When Zn adatom on a freestanding 2H-MoS2 monolayer is calculated with rev-vdW-DF2, the most stable charge with Fermi level in mid gap is 0.00 e. We ran BEEF-vdW on rev-vdW-DF2 geometries on an ordered monolayer of the thiol C7H8S (R-SH → RS* + H*, R = benzyl, H* on a surface anion) on bare m-ZrO2(-111) surface (remark: not checked against measurements; a small difference, which magnifies errors; at one density or more, protons moved, so the layer isn't quite the equation's product) and found that its reaction energy per added molecule (on going from 2.25 to 4.51 per nm², negative if favourable) is -0.6 eV. When gaseous BMe3(NHMe2) (name: (dimethylamine)trimethylboron) is calculated with CCSD(T)//ωB97X-D3(BJ) (remark: not checked against measurements), the vertical ionization energy is 9.54 eV and the adiabatic ionization energy is 8.27 eV. We ran HSE06 on r2SCAN geometries on an O atom (bonded to 1 In and 2 Ga; 2.49 Å from the defect) at an O vacancy holding one H (charge -1; as H on metal; the missing O was bonded to 1 In and 2 Ga; nearest metals Ga at 1.4 Å, Ga at 1.6 Å, In at 2.4 Å, Ga at 2.8 Å and Ga at 3.4 Å) in amorphous InGaO_x (In/Ga = 1/5) (remark: such values missed their lab check; a learned potential made the glass; metals trap two of the electrons, and in HSE06 such forms are almost never as stable as charge +1) and found that its quadrupole coupling C_Q of ¹⁷O is -5.30 MHz. When a Si atom (bonded to 3 C at 1.83 to 1.88 Å; 3.5 Å from the defect's centre; 0.9 Å into the 4H-SiC from the interface at the Si face (0001) of 4H-SiC) at a C dangling bond (backed by three Si, a C adatom over a second-layer C) with N in place of the C (charge -1; spin moment 1 μB; 0.3 Å into the amorphous SiO2 from the interface at the Si face (0001) of 4H-SiC) in a stack of 4H-SiC with SiO2 films on its polar faces is calculated with hybrid DFT (HSE06) (remark: one small model of the interface; its carriers may lie in a trap of the stack's own; atoms move off their sites), the intrinsic-atomic-orbital (IAO) charge of Si (ground state) is 0.77 e. When a C_{O}-C_{O} pair in corundum (alumina) (charge 0, spin 1, about C1 symmetry, nucleus: Al with 3 O at 1.77 to 1.83 Å and 2 C at 1.94 to 1.98 Å, 1.94 Å from the atom with the most spin) is calculated with hybrid DFT (HSE06) (remark: the isotropic part lacks core polarization), the principal ²⁷Al hyperfine value (smallest in size) is -6.13 MHz, the principal ²⁷Al hyperfine value (middle in size) is -8.37 MHz and the principal ²⁷Al hyperfine value (largest in size) is 13.7 MHz. We ran rev-vdW-DF2 on CHCHCHCHCH* on Co/Si-terminated CoSi2(110) and found that its net Bader charge on the adsorbate is -1.68 e, its work function change on adsorption (one adsorbate per 1.21 nm²) is -0.36 eV and its highest harmonic wavenumber of the adsorbate is 3051 cm-1. We ran PBEsol on r2SCAN+rVV10 geometries on a free-standing (010) film of 6 cation layers cut from antipolar orthorhombic (Pbca) HfO2 (indexed on a 10.0 × 5.2 × 5.0 Å cell, at +3% biaxial strain, bare) (remark: not checked against measurements; it may have no barrier to the lower form; only metastable) and found that its surface energy (mean of both faces, relative to the equally strained crystal) is 1.46 J/m2, its energy relative to the bulk monoclinic (P21/c) phase without strain is 522.4 meV per cation and its magnitude of the difference between its faces' vacuum levels is 0.00 eV. When the gas-phase abstraction Nb(CH3)3Cl2 + SiCl3 → Nb(CH3)3Cl + SiCl4 is calculated with ωB97M-V//ωB97X-D3(BJ) (remark: this method missed its lab check on transition metals' reaction enthalpies), the reaction enthalpy at 298 K is -99.8 kJ/mol, the Gibbs energy of reaction at 100 °C and 1 bar is -104.0 kJ/mol, the Gibbs energy of reaction at 200 °C and 1 bar is -105.7 kJ/mol, the Gibbs energy of reaction at 300 °C and 1 bar is -107.6 kJ/mol and the Gibbs energy of reaction at 400 °C and 1 bar is -109.7 kJ/mol. We ran optB86b-vdW on r2SCAN geometries on interstitial cadmium diffusion in ZrC (zirconium carbide) [Fm-3m] (remark: not checked against measurements) and found that its migration barrier (in all three dimensions) is 3.06 eV, its solution energy at the highest saddle (against bulk Cd) is 10.88 eV, its energy of the true interstitial above the lowest form, where it takes a host atom's site is 1.96 eV and its migration barrier as a true interstitial, never resting on a host atom's site is 1.10 eV. We ran transition-state theory on ωB97M-V//r2SCAN+rVV10 on the reaction O-Fe(iPr-amd)* + NH3 → O-Fe(NH2)* + HiPr-amd (co-reactant's ligand exchange; following O-H* + Fe(iPr-amd)2 → O-Fe(iPr-amd)* + HiPr-amd; the grafted Fe is bonded to one O and one OH of the surface; iPr-amd = N,N'-diisopropylacetamidinato) on SiO2(101) surface (α-cristobalite) bearing 4.9 OH/nm² as single silanols (1.63 nm² cell) (remark: r2SCAN+rVV10 missed its lab check on barriers; the products lie above the transition state) and found that its log10 of the rate constant of crossing the barrier in s⁻¹ (from the adsorbed state, 400 °C) is 5.9. When the fourth transition state in the aqueous cleavage of the Si-N bond of Si(NH2)F2-N(SiH3)2 (a cluster model of silicon nitride) by two HF (3 further explicit waters, etchant at 1 mol/L, its parts already together, associative path; at this point: Si-N breaks) is calculated with B3LYP-D4/C-PCM, the Si-N distance (bond to the leaving group) is 3.225 Å and the magnitude of the imaginary frequency is 53 cm-1. We ran hybrid DFT (HSE06) on interstitial indium diffusion in ZrSiO4 (zirconium silicate) [I41/amd] (path: the lowest for long-range travel along one line, charge +3) (remark: not checked against measurements) and found that its migration barrier is 0.25 eV. When an O atom (neighbours Zn at 1.90 Å (which has 4 O), Zn at 1.92 Å (5 O), In at 2.17 Å (6 O), Zn at 2.50 Å (5 O)) in amorphous In-Ga-Zn-O (In:Ga:Zn = 2:1:3) (defect-free, quenched sample 1, 1 eV broadening, energy scale calibrated to ZnO's measured peak) is calculated with r2SCAN with a full core hole (remark: not checked against measurements; a learned potential made the glass), the peak cross-section of the O K-edge absorption (1st of 4 peaks) is 0.70 Mb, the peak cross-section of the O K-edge absorption (2nd of 4 peaks) is 0.69 Mb, the peak cross-section of the O K-edge absorption (3rd of 4 peaks) is 0.80 Mb and the peak cross-section of the O K-edge absorption (4th of 4 peaks) is 0.39 Mb. When the (1 0 0) surface plane of Ge (germanium) [Fd-3m] (19.9 Å slab, cut between atomic planes 1.42 Å apart, reconstructed in a cell of 8.03 × 8.03 Å, for the Ge atom 0.82 Å below the outermost atom) is calculated with DFT (r2SCAN), the Bader charge is 0.03 e and the shortest Ge-Ge distance is 2.445 Å. We ran G0W0@ωB97X-D3(BJ)//ωB97X-D3(BJ) on gaseous Ir(hfac)(cod) (name: (1,5-cyclooctadiene)(hexafluoroacetylacetonato)iridium) (remark: not checked against measurements) and found that its binding energy of occupied level 43 (counted from the highest, with levels of like energy grouped) is 32.7 eV, its binding energy of occupied level 44 (counted from the highest, with levels of like energy grouped) is 38.3 eV and its binding energy of occupied level 45 (counted from the highest, with levels of like energy grouped) is 41.0 eV. When the gas-phase dissociative ionization e⁻ + WCl5(NEt2) → WCl5 + NEt2⁺ (rearranged) + 2 e⁻ is calculated with B2GP-PLYP-D3(BJ)//ωB97X-D3(BJ) (remark: not checked against measurements), the thermochemical threshold energy at 0 K is 7.65 eV. When the Mg solute atom at the (110) surface of Mo (molybdenum) [Im-3m] (unreconstructed, with the step along [1-11], on the vicinal (5 4 -1) surface with terraces 11.5 Å wide, one Mg per 8.1 Å of step, with Mg in place of a step-edge Mo atom) is calculated with DFT (PBEsol) (remark: converged only to about 0.04 eV), the change in the work function from the clean surface's is -0.15 eV. When the Ar_{i} defect in Pd (palladium) [Fm-3m] (Ar takes a site of Pd and pushes that atom out, under 1 bar of Ar, if no compound forms) is calculated with r2SCAN+rVV10 on rescaled r2SCAN geometries (remark: not checked against measurements; run without spin, though r2SCAN would give the crystal moments; the small cell strains the interstitial, raising its energy), the log10 of the solubility in Ar atoms per host atom (100 °C) is -120.5, the log10 of the solubility in Ar atoms per host atom (400 °C) is -69.1 and the log10 of the solubility in Ar atoms per host atom (800 °C) is -45.2. We ran transition-state theory on r2SCAN+rVV10 on the reaction Si-C + CH3OH → Si-OCH3 + H-C of one molecule with one Si-C bond in amorphous silicon oxycarbide with 9% C and no H (modelled as Si42C10O64) (at one 1.97 Å bond picked for a low product, with the attacked Si bonded to 3 O and 1 C, and the leaving C to 4 Si at angles of 100°, 110° and 111° to the bond) (remark: not checked against measurements; the glass is a bond-switching model; other bonds change too; may be several orders of magnitude too high; the highest of 3 saddles; the H passes by way of another atom; a higher saddle may lie on the way; no tunnelling or back reaction) and found that its log10 of the rate constant in s⁻¹ (once the molecule is beside the bond, 25 °C) is -13.5 and its log10 of the rate per bond in s⁻¹ (in equilibrium with the gas at 1 bar, 25 °C) is -13.6. We ran RPBE on r2SCAN geometries on the Cd_{i} defect in WSi2 (tungsten disilicide) [I4/mmm] (remark: not checked against measurements; may not be converged with the cell's size; a lower, disordered structure isn't counted; it pushes an atom of Si off its site) and found that its solution energy (against bulk Cd) is 8.02 eV. We ran PBEsol on HSE06 geometries on the Ag_{Al} defect in wurtzite aluminum nitride [P63mc] (charge 0, spin 1, about C1 symmetry, nucleus: Al with 4 N at 1.87 to 1.89 Å, 1.87 Å from the atom with the most spin, the higher in axial coupling's size of 2 such) and found that its quadrupole coupling eQVzz/h of ²⁷Al is -2.73 MHz and its net spin on the atom (in its Voronoi cell) is 0.005 electrons. When Al3Sc (scandium trialuminide) [Pm-3m] (L12 structure, under a constant hydrostatic pressure of 8 GPa, in tension along [100], other stresses relaxed, stress and strain counted from the hydrostatic state) is calculated with DFT (r2SCAN), the transverse strain (along [010], at 15% tensile strain) is -2.5 %. When Ag segregated at the Σ5 (310)[001] symmetric tilt grain boundary in fcc Ir (one solute atom per 0.94 nm²) is calculated with DFT (PBEsol) (remark: only its sign in r2SCAN was checked against measurements), the Rice-Wang change in the work of separation per solute atom (negative if embrittling) (solute at its most stable site on either fracture surface) is -1.30 eV.